When a surface Ru atom (bonded to 6 Al and 4 Ru, and to C of the adsorbate; 0.1 Å above the adsorbate-free surface's top heavy atom) beside intact adsorbed CF3 on clean RuAl(110) (coverage 1.00 per nm²) is calculated with RPBE ΔSCF on r2SCAN+rVV10 geometries (remark: its lab check passed, but had no case like this; at best metastable, as a reacted form is lower), the ΔBE(Ru 3d5/2) vs. the substrate peak is 0.31 eV.